DFT results

[HSE06] rutile titanium dioxide (P4₂/mnm), Al at the Ti position complexed with interstitial H, charge +1, spin 1/2, about C1 symmetry, nucleus: O with 2 Ti at 1.85 to 2.06 Å and 1 Al at 1.95 Å, 2.68 Å from the atom with the most spin (remark: the sign means little, as η is near 1): ¹⁷O quadrupolar coupling constant C_Q = -1.94 MHz, electric field gradient asymmetry parameter = 0.97
[r2SCAN on HSE06 geometries] beta-Ga2O3 (C2/m), Ag on Ga's site, charge +1, spin 1/2, on the Ga site with 6 O at a mean 2.00 Å, about C1 symmetry, nucleus: O with 3 Ga at 1.87 to 2.04 Å and 1 Ag at 2.22 Å, 4.36 Å from the atom with the most spin: ¹⁷O quadrupolar coupling constant C_Q = -1.81 MHz, local spin population from Voronoi analysis = 0.181 electrons
[r2SCAN on HSE06 geometries] monoclinic ZrO2 (P21/c), Sr on Zr's site, charge -1, spin 1/2, about C1 symmetry, nucleus: O with 1 O at 2.09 Å and 4 Zr at 2.20 to 2.44 Å, 2.09 Å from the atom with the most spin (remark: this charge is never the stable one): ¹⁷O quadrupolar coupling constant C_Q = -6.24 MHz, local spin population from Voronoi analysis = 0.408 electrons
[r2SCAN on HSE06 geometries] monoclinic hafnium oxide (P2₁/c), Re at the Hf position, charge +2, spin 1/2, about C1 symmetry, nucleus: O with 1 Re at 1.98 Å and 2 Hf at 2.11 to 2.12 Å, 1.98 Å from the atom with the most spin: ¹⁷O quadrupolar coupling constant C_Q = -4.57 MHz, local spin population from Voronoi analysis = 0.024 electrons
[r2SCAN on HSE06 geometries] ordered Hf₀.₅Zr₀.₅O₂ (Pc), Al at the Zr position complexed with La at the Zr position, polar orthorhombic phase, Hf and Zr in alternate (001) planes, charge -1, spin 1/2, about C1 symmetry, nucleus: O with 1 Al at 1.87 Å, 1 O at 2.09 Å, 1 Hf at 2.12 Å and 1 La at 2.46 Å, 2.09 Å from the atom with the most spin (remark: this charge is never the stable one): ¹⁷O quadrupolar coupling constant C_Q = -6.39 MHz, local spin population from Voronoi analysis = 0.431 electrons
[r2SCAN on HSE06 geometries] alpha-alumina, Cr at the Al position, charge -1, spin 2, about C1 symmetry, nucleus: O with 3 Al at 1.80 to 1.91 Å and 1 Cr at 2.02 Å, 2.02 Å from the atom with the most spin: ¹⁷O quadrupolar coupling constant C_Q = 2.09 MHz, local spin population from Voronoi analysis = 0.067 electrons
[DD-PBE0 on HSE06 geometries] B4 zinc oxide, Ir at the Zn position, charge +2, spin 1/2, about Cs symmetry, nucleus: O with 4 Zn at 1.94 to 1.98 Å, 5.05 Å from the atom with the most spin, mean of 2 alike (remark: sensitive to the k-mesh): ¹⁷O quadrupolar coupling constant C_Q = -0.41 MHz, local spin population from Voronoi analysis = 0.005 electrons
[r2SCAN on HSE06 geometries] rutile germanium dioxide (P4₂/mnm), Ni at the Ge position, charge -2, spin 1, about D2h symmetry, nucleus: O with 3 Ge at 1.86 to 1.90 Å, 4.38 Å from the atom with the most spin, mean of 2 alike: ¹⁷O quadrupolar coupling constant C_Q = 7.55 MHz, local spin population from Voronoi analysis = 0.004 electrons
[r2SCAN on HSE06 geometries] MgO (magnesium oxide) (Fm3̄m), Fe at the Mg position, charge +2, spin 2, about D4h symmetry, nucleus: O with 1 Fe at 2.09 Å and 5 Mg at 2.11 to 2.16 Å, 2.09 Å from the atom with the most spin, mean of 2 alike: ¹⁷O quadrupolar coupling constant C_Q = -1.97 MHz, local spin population from Voronoi analysis = 0.151 electrons
[r2SCAN on HSE06 geometries] HfSiO4 (I41/amd), La on Hf's site next to a vacancy of O, charge +2, spin 1/2, about C1 symmetry, nucleus: O with 1 Si at 1.60 Å, 1 Hf at 2.13 Å and 1 La at 2.43 Å, 2.41 Å from the atom with the most spin (remark: the defect's images may have set the spin's place): ¹⁷O quadrupolar coupling constant C_Q = 3.53 MHz, local spin population from Voronoi analysis = 0.107 electrons
[r2SCAN on HSE06 geometries] bixbyite yttrium oxide, O vacancy defect complexed with an Y vacancy defect, charge 0, spin 1/2, on the Y site with 6 O at a mean 2.28 Å, about C1 symmetry, nucleus: O with 3 Y at 2.12 to 2.22 Å, 3.28 Å from the atom with the most spin (remark: this charge is never the stable one; the sign means little, as η is near 1): ¹⁷O quadrupolar coupling constant C_Q = -1.82 MHz
[r2SCAN on HSE06 geometries] α-quartz silica (P3₂21), Te at the O position, charge +1, spin 1/2, about C1 symmetry, nucleus: O with 2 Si at 1.62 to 1.63 Å, 3.13 Å from the atom with the most spin: ¹⁷O quadrupolar coupling constant C_Q = -5.37 MHz, local spin population from Voronoi analysis = 0.024 electrons
[r2SCAN on HSE06 geometries] wurtzite aluminum nitride, Ge at the Al position complexed with O at the N position, charge -1, spin 1/2, about C1 symmetry, nucleus: O with 3 Al at 1.77 to 1.84 Å, part of the defect, 2.59 Å from the atom with the most spin (remark: this charge is never the stable one): ¹⁷O quadrupolar coupling constant C_Q = 3.88 MHz, local spin population from Voronoi analysis = 0.023 electrons
[HSE06] A-type lanthanum oxide, Hf at the La position complexed with an O vacancy defect, charge -3, spin 1, on the O site with 4 La at a mean 2.39 Å, about Cs symmetry, nucleus: O with 1 Hf at 2.04 Å and 3 La at 2.43 to 2.61 Å, 2.61 Å from the atom with the most spin (remark: the ground state is unsure; the sign means little, as η is near 1): ¹⁷O quadrupolar coupling constant C_Q = -1.00 MHz, electric field gradient asymmetry parameter = 0.90
[HSE06] zircon (ZrSiO₄), O vacancy defect, charge +1, spin 1/2, about Cs symmetry, nucleus: O with 1 Si at 1.66 Å and 2 Zr at 2.16 to 2.27 Å, 3.92 Å from the atom with the most spin (remark: this charge is never the stable one; the sign means little, as η is near 1): ¹⁷O quadrupolar coupling constant C_Q = 3.59 MHz, electric field gradient asymmetry parameter = 0.91
[r2SCAN on HSE06 geometries] tetragonal strontium titanate (I4/mcm), Na at the Sr position complexed with Na at the Sr position, charge -1, spin 1/2, about C1 symmetry, nucleus: O with 2 Ti at 2.07 Å and 2 Sr at 2.75 to 2.79 Å, with the most spin (remark: this charge is never the stable one; some of the distortion may be the host's own): ¹⁷O quadrupolar coupling constant C_Q = -9.56 MHz, local spin population from Voronoi analysis = 0.576 electrons